Simulation summary

compound	space group	case	theory	remark	substitution energy E_sub [eV]
monoclinic BiBO₃	P2₁/c	As_Bi center, 1 in 8	DFT (LDA)	doubtful: it includes the strain energy of another functional's geometry	1.39
hexagonal LaPtCu₄	P6̄m2	Co_Pt center, 1 in 6	DFT-PBEsol	-	1.55
Li2BaSiSSe3	Cm	Sb substituting for Se (site 1 of 2), 1 in 12	hybrid DFT (HSE06)	-	3.01
tetragonal BaAg₂Sn₂	I4/mmm	Rb_Ba center, 1 in 5	DFT-PBEsol	-	1.85
MnCo2InN	P2/m	Bi substituting for In, 1 in 6	DFT-PBEsol	not the ground state	1.45
scheelite-type CaMoO4	I41/a	V substituting for Mo, 1 in 8	DFT-PBEsol	-	1.28
orthorhombic AlPO₄	Cmcm	Sn_P center, 1 in 8	optB88-vdW	doubtful: it includes the strain energy of another functional's geometry	6.19
tetragonal MgCo₂P₂	I4/mmm	Pd_Co center, 1 in 10	DFT-PBEsol	-	0.85
tetragonal La₂CoCuC	P4/mmm	Pt_Cu center, 1 in 6	DFT (r2SCAN)	-	-1.99
In2Ga2AlAs5	I-4m2	Zn substituting for In, 1 in 6	DFT (r2SCAN)	-	0.69
hexagonal Rh₂Al₅	P6₃/mmc	Ge_Al center (next to 6 Al and 6 Rh), 1 in 20	optB88-vdW	doubtful: it includes the strain energy of another functional's geometry	1.78
rhombohedral RhPt₃Al₄	R3	Zn_Pt center, 1 in 12	MS1	doubtful: it includes the strain energy of another functional's geometry	1.32
cubic Ca₃GaO	Pm3̄m	Si_Ga center, 1 in 7	hybrid DFT (HSE06)	-	-0.58
cubic Mn₇Co	Fm3̄m	Ni_Co center, 1 in 4	DFT (r2SCAN)	doubtful: it includes the strain energy of another functional's geometry	-3.31
NbRu2Al	Fm-3m	Ge substituting for Al, 1 in 8	hybrid DFT (HSE06)	-	1.35
rhombohedral Ca₄Ag₃Ge	R3̄m	Bi_Ge center, 1 in 4	hybrid DFT (HSE06)	-	-0.60
TiS2	I41/amd	Pd substituting for Ti, 1 in 8	PET-MAD-S 1.6 (machine-learned potential)	-	4.06
β-PbO₂	P4₂/mnm	vanadium atom occupying a Pb lattice site, 1 in 8	DFT (LDA)	-	-5.40
orthorhombic Hf₂O	Pnnm	Cl_O center, 1 in 8	hybrid DFT (HSE06)	-	4.94
trigonal WSi₂C₃	P3m1	P_C center (next to 4 Si), 1 in 12	hybrid DFT (HSE06)	doubtful: it includes the strain energy of another functional's geometry	1.02
tetragonal Sr₂MgIr₄Sb₃	P4̄m2	Pb_Sb center (5-fold site), 1 in 12	hybrid DFT (HSE06)	-	1.21
Pt3Al	Pm-3m	Pd substituting for Pt, 1 in 24	DFT (r2SCAN)	-	0.15
tetragonal In₂Al₃As₄Sb	I4̄m2	Te_As center (site 2 of 2), 1 in 12	hybrid DFT (HSE06)	doubtful: it includes the strain energy of another functional's geometry	1.23
tetragonal FeSi₂	P4/mmm	Re_Si center, 1 in 16	revTPSS	doubtful: it includes the strain energy of another functional's geometry	2.26
tetragonal TaP	I4₁md	N_P center, 1 in 18	DFT (LDA)	doubtful: it includes the strain energy of another functional's geometry	0.28
Ca2In8Sn	Cmmm	Sc substituting for Ca, 1 in 6	DFT-PBEsol	-	0.15
ilmenite-type CaSnO₃	-	Pd_Ca center, 1 in 6	DFT (r2SCAN)	-	6.88
LaTiO3	R-3c	F substituting for O, 1 in 18	DFT (LDA)	doubtful: it includes the strain energy of another functional's geometry	1.43
wolframite-type InVO₄	-	Zr_In center, 1 in 4	DFT (r2SCAN)	-	-5.39
orthorhombic CsGaP	Immm	Ge_P center, 1 in 10	DFT-PBEsol	-	1.19
antiperovskite Ti₃InN	-	Rh_In center, 1 in 8	DFT (LDA)	doubtful: it includes the strain energy of another functional's geometry	-0.60
monoclinic Zn₅STe₄	Cm	In_Zn center (next to 4 Te), 1 in 25	DFT (r2SCAN)	doubtful	1.46